compound; symmetry; case; functional; remark; formation enthalpy [eV]
SiO2; I-4m2; neutral vacant O site (site 3 of 3), 30-atom supercell, O-rich conditions; DFT-PBE; doubtful: it includes the strain energy of another functional's geometry; 5.22
CdMg2ZnO4 (cadmium magnesium zinc oxide); Pm; neutral vacant Mg site (site 2 of 2), relative to the pure elements, supercell of 32 atoms; SevenNet-l3i5 (machine-learned potential); -; 7.83
Ti5CN4; C2/m; neutral vacant N site (site 1 of 2), relative to the pure elements, supercell of 30 atoms; PET-OMat-S (machine-learned potential); -; 2.65
Ge3SSeTe; P3m1; neutral vacant Te site, relative to the pure elements, supercell of 24 atoms; DFT (r2SCAN); doubtful: it includes the strain energy of another functional's geometry; 1.62
Na3BN2; P2_1/c; neutral vacant B site, relative to the pure elements, supercell of 24 atoms; revPBE; doubtful: it includes the strain energy of another functional's geometry; 4.72
CdCl2-type CdBr2; R-3m; neutral vacant Cd site, 36-atom supercell, Br-rich conditions; vdW-DF-cx; doubtful: it includes the strain energy of another functional's geometry; 1.10
HfZrTi2O8 (hafnium zirconium titanium oxide); Pm; neutral H in an interstitial position, relative to the pure elements, supercell of 24 atoms; DFT-PBEsol; -; 0.71
Ge3Si7; P1; neutral vacant Ge site (site 2 of 3), 30-atom supercell, Ge-rich conditions; rSCAN; doubtful: it includes the strain energy of another functional's geometry; 3.77
Pb2SSe; R-3m; neutral Pb vacancy, 28-atom cell, from the pure elements; PW91; doubtful: it includes the strain energy of another functional's geometry; 2.41
Zr3CN; R3c; neutral vacant N site, relative to the pure elements, supercell of 30 atoms; PET-OMAD-S (machine-learned potential); -; 4.15
AlSb; P1; neutral Al-on-Sb antisite (site 1 of 5), 30-atom cell, Sb-rich; DFT-PBE; doubtful: it includes the strain energy of another functional's geometry; 0.08
ScAlN2 (scandium aluminum nitride); R-3m; neutral interstitial N, relative to the pure elements, supercell of 32 atoms; DFT (r2SCAN); doubtful; 3.71
TaRu3 intermetallic; Pm-3m; neutral vacant Ta site, 32-atom supercell, Ta-rich conditions; MACE-MPA-0 (machine-learned potential); -; 4.36
Hg3Zn2CdS3Se3; P31m; neutral Hg-on-Se antisite, 36-atom cell, from the pure elements; r2SCAN+SOC; doubtful: it includes the strain energy of another functional's geometry; 2.83
Zn2Ga3AlO8 (zinc gallium aluminum oxide); R-3m; neutral Al antisite on the Ga site, relative to the pure elements, supercell of 28 atoms; DFT-PBEsol; -; -2.92
Sb2STe2; -; neutral vacant S site in a sheet, relative to the pure elements, supercell of 35 atoms; DFT-PBE; doubtful: it includes the strain energy of another functional's geometry; 1.18
wurtzite BeO; P63mc; neutral Be vacancy, under +2.4% of biaxial strain in the (0001) plane, 36-atom cell, Be-rich; PW91; doubtful: it includes the strain energy of another functional's geometry; 8.48
marcasite-type RuSb2; Pnnm; neutral Sb vacancy, 24-atom cell, Sb-rich; PET-OMat-S (machine-learned potential); -; 3.03
Ni2PAs; C2/m; neutral As antisite on the P site, relative to the pure elements, supercell of 32 atoms; PET-OMat-S (machine-learned potential); -; 0.33
YNbO4 (yttrium niobium oxide); P2_1; neutral vacant O site (site 4 of 4), relative to the pure elements, supercell of 24 atoms; MACE-MPA-0+D3(BJ) (machine-learned potential); -; 5.23
MgTa2O6 (magnesium tantalum oxide); Pmn2_1; neutral interstitial Mg, relative to the pure elements, supercell of 36 atoms; DFT-PBEsol; -; -0.61
Cd4Zn2S3Se3; P3m1; neutral interstitial Zn, relative to the pure elements, supercell of 36 atoms; PET-OMat-S (machine-learned potential); -; 1.74
Mo2S3Se; P3m1; neutral vacant S site (site 2 of 3), relative to the pure elements, supercell of 24 atoms; PBE+D3(BJ); -; 3.42
Cd2I3Cl; R-3m; neutral interstitial Cd, relative to the pure elements, supercell of 24 atoms; RPBE; doubtful: it includes the strain energy of another functional's geometry; 1.74